Calculated properties

r2SCAN gives Mn substituting for Co in AuCoO2 (P63/mmc) (1 in 8) a cell length a of 2.895 Å, a unit-cell parameter c of 12.22 Å, a mean distance between the dopant and its 6 nearest neighbours of 1.975 Å and a ΔV_atom/V_atom of 1.279 %.

r2SCAN predicts that Mn substituting for Cu (next to 10 Cu, 3 Ni and 1 Y) in YNi3Cu9 (P-1) (1 in 18) has a cell length a of 4.769 Å, a unit-cell parameter b of 6.319 Å, a unit-cell parameter c of 6.333 Å, a mean distance between the dopant and its 14 nearest neighbours of 2.713 Å and a ΔV_atom/V_atom of 0.884 %.

HSE06 predicts that Cd-site Zn (ZnCd) in tetragonal cadmium silicon phosphide (#122) (10% Zn substitution) has a cell length a of 5.661 Å, a unit-cell parameter c of 10.50 Å, a mean distance between the dopant and its 4 nearest neighbours of 2.435 Å and a ΔV_atom/V_atom of -1.026 %.

PBEsol gives La5NS4 (C2/m) a cell length a of 6.876 Å, a unit-cell parameter b of 3.972 Å and a unit-cell parameter c of 17.02 Å.

r2SCAN predicts that Ca-site Y (YCa) in cubic tetracalcium trialuminate (#217) (1 of 8 replaced) has a cell length a of 8.806 Å, a mean distance between the dopant and its 4 nearest neighbours of 2.199 Å and a ΔV_atom/V_atom of 0.388 %.

r2SCAN gives Ir substituting for Rh in Sr3ScRhO6 (R-3c) (1 in 4) a cell length a of 9.680 Å, a unit-cell parameter c of 11.06 Å, a mean distance between the dopant and its 6 nearest neighbours of 2.074 Å and a ΔV_atom/V_atom of 0.211 %.

r2SCAN gives VRh3 (Pm-3m) a cell length a of 3.774 Å. As measured, it has a = 3.784 Å (γ′, Cu3Au type).

r2SCAN gives In-site Sn (SnIn) (site 2 of 2) in tetragonal AlGa2In3Sb6 (#115) (1 of 6 replaced) a cell length a of 4.513 Å, a unit-cell parameter c of 19.14 Å, a mean distance between the dopant and its 4 nearest neighbours of 2.862 Å and a ΔV_atom/V_atom of 1.444 %.

PBEsol predicts that tetragonal ordered USi0.5Ge0.5O4 (#82) has a cell length a of 5.019 Å and a unit-cell parameter c of 11.01 Å.

r2SCAN predicts that tetragonal Rh2WMg (#123) has a cell length a of 2.872 Å and a unit-cell parameter c of 7.158 Å.

r2SCAN predicts that Cd-site Co (CoCd) in stannite-type CdCu2SiTe4 (1 of 4 replaced) has a cell length a of 6.093 Å, a unit-cell parameter c of 11.85 Å, a mean distance between the dopant and its 4 nearest neighbours of 2.644 Å and a ΔV_atom/V_atom of -1.811 %.

r2SCAN predicts that Ge substituting for Cu in Cu2ZnSiSe4 (Pmn21) (1 in 8) has a cell length a of 7.672 Å, a unit-cell parameter b of 6.897 Å, a unit-cell parameter c of 6.532 Å and a ΔV_atom/V_atom of 2.238 %.

PBEsol gives Rh-site Pt (PtRh) (site 2 of 3) in tetragonal Rh5FeMg4 (#123) (10% Pt substitution) a cell length a of 3.058 Å, a unit-cell parameter c of 15.35 Å, a mean distance between the dopant and its 14 nearest neighbours of 2.821 Å and a ΔV_atom/V_atom of 0.500 %.

r2SCAN gives Ti3VWC5 (R3m) a cell length a of 3.037 Å and a unit-cell parameter c of 37.27 Å.

r2SCAN gives Sr-site Ba (BaSr) (site 1 of 2) in tetragonal Sr8Sb5Te (#82) (1 of 16 replaced) a cell length a of 10.03 Å, a unit-cell parameter c of 10.05 Å, a mean distance between the dopant and its 9 nearest neighbours of 3.636 Å and a ΔV_atom/V_atom of 1.098 %.

r2SCAN predicts that Cu-site Zn (ZnCu) in tetragonal AlCuAu2Te4 (#121) (1 of 4 replaced) has a cell length a of 6.034 Å, a unit-cell parameter c of 12.67 Å, a mean distance between the dopant and its 4 nearest neighbours of 2.646 Å and a ΔV_atom/V_atom of 0.934 %.

r2SCAN gives N substituting for O in AgZn2AlO4 (I-42m) (1 in 20) a cell length a of 4.813 Å, a unit-cell parameter c of 8.376 Å, a mean distance between the dopant and its 3 nearest neighbours of 1.923 Å and a ΔV_atom/V_atom of 0.092 %.

r2SCAN gives Sc4WRu5 (P4/mmm) a cell length a of 3.156 Å and a unit-cell parameter c of 16.05 Å.

r2SCAN predicts that Pd-site Cu (CuPd) in monoclinic NiPdNa2O4 (#10) (16.7% Cu substitution) has a cell length a of 5.302 Å, a unit-cell parameter b of 3.027 Å, a unit-cell parameter c of 5.506 Å, a mean distance between the dopant and its 6 nearest neighbours of 2.040 Å and a ΔV_atom/V_atom of -1.026 %.

r2SCAN gives O-site N (NO) (site 5 of 7) in rhombohedral Zn3Mg4O7 (#160) (14.3% N substitution) a cell length a of 2.990 Å, a unit-cell parameter c of 51.88 Å, a mean distance between the dopant and its 6 nearest neighbours of 2.159 Å and a ΔV_atom/V_atom of 0.954 %.

r2SCAN predicts that Ga2Al2P3Sb (P3m1) has a cell length a of 3.971 Å and a unit-cell parameter c of 13.12 Å.

r2SCAN gives N-site C (CN) (site 2 of 4) in orthorhombic Al5Ga2N7 (#44) (7.14% C substitution) a cell length a of 3.124 Å, a unit-cell parameter b of 21.87 Å, a unit-cell parameter c of 4.441 Å, a mean distance between the dopant and its 4 nearest neighbours of 1.971 Å and a ΔV_atom/V_atom of 1.334 %.

r2SCAN predicts that triclinic GaIn6As6Sb (#1) has a cell length a of 4.320 Å, a unit-cell parameter b of 9.668 Å and a unit-cell parameter c of 10.58 Å.

HSE06 predicts that O-site S (SO) in tetragonal Lu2BaO4 (#141) (1 of 16 replaced) has a cell length a of 6.991 Å, a unit-cell parameter c of 9.861 Å, a mean distance between the dopant and its 4 nearest neighbours of 2.714 Å and a ΔV_atom/V_atom of 2.324 %.